Calculated properties

| Compound | Space group | System | Method | Remark | Result | measured |
|---|---|---|---|---|---|---|
| Ag4Br | Cmcm | - | r²SCAN | - | ωp,mid/ωp,max (principal values) 0.89; planar-surface αs 42 %; visible light transmission (VLT) at 10 nm film thickness 34 %; −ε1/ε2 at 633 nm 0.00; reflectivity at 633 nm 54 %; reflectivity difference ΔR between polarisations at λ = 633 nm 5 points | - |
| CuLi6H8 | Fm-3m | - | r²SCAN | - | average volume per atom 8.2 Å3/atom | - |
| Heusler MnRu2Ge | - | (111) surface | r²SCAN | - | E_surf 2.73 J m-2 | - |
| Zn2SiF6 | Pa-3 | - | HSE06 | - | calculated VBM–CBM gap 5.47 eV | - |
| Mg5Al6O14 | P2/m | - | r²SCAN | - | volumetric mass density 3.57 g/cm3; E_coh 5.95 eV atom⁻¹ | - |
| CuGeAsTe | R3m | - | the bands' velocities (r2SCAN, with PBEsol's spin-orbit correction) | - | ħω_p (r²SCAN) 2.40 eV | - |
| beryllium diphosphide | P21/c | - | r²SCAN | - | formation energy -0.40 eV atom⁻¹ | - |
| NiHo2BaO5 | Immm | - | HSE06 | 4f levels left out | calculated VBM–CBM gap 3.61 eV | - |
| SnTi3O8 | Pm | - | B3LYP | - | formation energy -2.85 eV atom⁻¹ | - |
| FeNaS2 | Pna21 | - | r²SCAN | - | largest local moment 3.42 Bohr magnetons; μ_0M_s 0.00 T; energy change from FM to the most stable non-FM ordering -507 meV per magnetic atom | - |
| (HXe)(CN) | R3m | - | the Bethe-Salpeter equation (on r2SCAN's bands) | - | BSE-calculated electron–hole binding energy of the lowest-lying spin-singlet exciton 1.535 eV; singlet–triplet exchange splitting of the lowest exciton 1273.3 meV; oscillator strength f of the lowest-energy bright exciton, maximized over light polarization 32.1 per nm³; total oscillator strength of the lowest bright exciton 10.69 per nm³; energy of the first non-dark singlet exciton relative to the lowest singlet 0.000 meV; energy offset ΔE of the lowest optically bright exciton from the lowest singlet state 0.000 meV | - |
| osbornite (titanium nitride) | - | - | r²SCAN | - | formation energy -1.95 eV atom⁻¹ | formation enthalpy = -338 kJ/mol (rock-salt (B1), 293 K) |